Crystal  Space group  Method  Remark  Energy relative to the P-43m structure [meV/atom]
BeZn3S4  R3m  HSE06  doubtful: it includes the strain energy of another functional's geometry  20.47